formula	symmetry	theory	density [g/cm³]	mean distance to the nearest neighbour [Å]	lattice constant a [Å]	lattice constant b [Å]	lattice constant c [Å]	β of the conventional cell [°]
IrCoNi$_2$Al$_4$	Cm	r2SCAN meta-GGA	8.083	2.482	8.229	5.789	9.143	116.0